Computed values

## Sr15LaTi7IrO32 (space group Pm, monoclinic)
r²SCANh results
magnetization M: 0.0 μB per atom

## La2Ti2O7 (space group P21)
r²SCAN+U results
magnetization M: 0.0 μB per atom

## keithconnite (Pd20Te7)
r2SCAN results
magnetization M: 0.0 μB per atom

## CrCoB (space group Pnma, orthorhombic)
PBEsol results
magnetization M: 0.0 μB per atom